DFT results

1. octafluorocyclobutane adsorbed on fluorinated monoclinic HfO2(001), with 7.6 bridging F per nm², associative (non-dissociative) adsorption at 0.95 nm⁻²: r2SCAN+rVV10 (remark: one of several forms of this termination; the surface is metastable, as it has a lower form) deformation energy of the surface 0.03 eV, deformation energy of the adsorbate 0.03 eV, interaction energy of the deformed adsorbate and surface -0.70 eV, nonlocal dispersion term of the adsorption energy -0.35 eV